Q: What does DFT-PBEsol give for the (010) intermetallic PtNi4CuAl4 surface in No. 38 (5.7-Å-thick slab)?
A: The surface energy is 2.02 J/m2.

Q: What does GAM give for a Pd-for-Ni substitution (Pd_Ni) in intermetallic Hf2TiNi2 in No. 12 (1 of 14 replaced) (remark: doubtful: the cells may differ in a second way, such as a distortion that only some of them made, so their differences needn't come from the stated change)?
A: The density of states within about 0.4 eV of the Fermi level is 1.153 states/eV per atom.

Measurements on Ta (Im-3m) find a mean surface energy of 2.5 J/m² (at the melting point).
Q: What does DFT-HSE06 give for the (311) α-Ta surface (4.5-Å-thick slab) (remark: doubtful: it includes the strain energy of another functional's geometry)?
A: The surface energy is 2.93 J/m2.

Q: What does PET-OMat-S (machine-learned potential) give for a Ru-for-Fe substitution (Ru_Fe) in Be4FeSi (beryllium iron silicide) in No. 216 (1 of 8 replaced)?
A: The substitution energy is -0.63 eV.

Q: What does SCAN+rVV10 give for Hf3Zr2CN4 in No. 12?
A: The density of states within about 0.4 eV of the Fermi level is 0.275 states/eV per atom.

Q: What does DFT-HSE06 give for a neutral Ga interstitial in Ag3GaBi3S8 in R-3m (30-atom cell)?
A: The density of states within about 0.4 eV of the Fermi level is 0.081 states/eV per atom.

Q: What does DFT-PBEsol give for the (11-20) ordered Hf1.5Ti0.5BiP surface in No. 156 (9.4-Å-thick slab)?
A: The density of states within about 0.2 eV of the Fermi level is 0.535 states/eV per atom.

Task: estimate the DFT-PBEsol result for cubic double perovskite Sr2GaTaO6.
Answer: theoretical widest gap near the Fermi level 3.997 eV and theoretical gap between filled and empty levels 3.997 eV

Q: What does DFT-HSE06 give for the (311) surface plane of MoO2 (molybdenum oxide) in No. 225 (8.9-Å-thick slab)?
A: The mean distance to the nearest neighbour is 1.987 Å, the distance between the film's outermost nuclei is 8.006 Å and the shortest distance between two atoms is 1.821 Å.

Q: What does DFT-HSE06 give for a (10-10) film of GdPdSb (about 8 Å thick, with Pt for the outermost Pd)?
A: The net moment is 2.42 μB/atom.

Q: What does PET-OMat-S (machine-learned potential) give for a S-for-P substitution (S_P) (next to 3 Fe and 6 Ti) in TiFeP (titanium iron phosphide) in No. 189 (1 of 9 replaced)?
A: The substitution energy is 0.68 eV.

Q: What does r²SCAN+rVV10 give for a neutral Sn vacancy (V_Sn) in TlSnCl3 (thallium tin chloride) in No. 148 (30-site supercell)?
A: The theoretical widest gap near the Fermi level is 2.208 eV and the theoretical gap between filled and empty levels is 2.208 eV.